DFT results

formula	space group	case	functional	remark	result
Zn_Ru substitution at the Σ3 (112)[1-10] STGB in CsCl-type RuAl	-	4.59 solute atoms/nm²	LAK + Landauer transport	the same calculation in r2SCAN missed its lab check on pure metals' clean boundaries; the solute changed the boundary's structure; may not be converged	excess specific resistance relative to the clean boundary 1 fΩ m²; resistance-area product 1.70 fΩ m²; electron reflection coefficient R (mean) 69.9 %; area-normalised Landauer conductance, G/A 0.4109 ×10¹⁵ S/m²
amorphous In-Ga-Zn oxide (In:Ga:Zn = 1:2:1)	-	In atom (neighbours O at 2.12, 2.13 and 2.14 Å; nearest metal In at 3.14 Å; 1.74 Å from the defect) with the most spin in its sphere at an O vacancy (charge +1; the missing O was bonded to 1 In and 2 Ga; nearest metals In at 1.7 Å, Ga at 2.0 Å, Ga at 2.0 Å, Ga at 3.6 Å and Ga at 3.8 Å)	LAK on r²SCAN geometries	not checked against measurements; a learned potential made the glass; the isotropic part lacks core polarization; this form is never the stable one in HSE06	isotropic ¹¹⁵In HFCC 6044 MHz; ¹¹⁵In HFCC (smallest-magnitude principal component) 5942 MHz; principal value of A(¹¹⁵In) with the second-largest magnitude 5946 MHz; ¹¹⁵In hyperfine interaction along the principal axis of strongest coupling 6243 MHz
zinc-blende aluminium phosphide	F-43m, #216	N-on-P substitution, neutral charge state, defect density 1×10²⁰ cm⁻³	r²SCAN + T-matrix and Boltzmann transport	this method missed its lab check	avg. phonon-defect scattering rate (ΔM only, f = 1 THz) 0.013 ns⁻¹; avg. phonon-defect scattering rate (ΔM only, f = 1.5 THz) 0.067 ns⁻¹; avg. phonon-defect scattering rate (ΔM only, f = 2 THz) 0.23 ns⁻¹; avg. phonon-defect scattering rate (ΔM only, f = 3 THz) 1.5 ns⁻¹; avg. phonon-defect scattering rate (ΔM only, f = 4 THz) 7.0 ns⁻¹; avg. phonon-defect scattering rate (ΔM only, f = 6 THz) 19 ns⁻¹
NbBr4_ads → NbBr3_ads + Br_ads on silicon-terminated NbSi2(10-12)	-	-	r²SCAN+rVV10//rev-vdW-DF2	this method puts whole depositions too far uphill; the surface itself rearranges	ΔE_r (each adsorbed species calculated separately) -0.83 eV